Simulation summary

Calculations on an O self-interstitial adjacent to an O self-interstitial in C-type Y2O3 (charge -2, atom: Y with 7 O at 2.16 to 2.48 Å, 2.2 Å from the defect) with r²SCAN yield a QTAIM atomic charge of Y in the ground state of 2.20 e and a shift in the QTAIM atomic charge of Y from its value in the defect-free crystal of 0.00 e.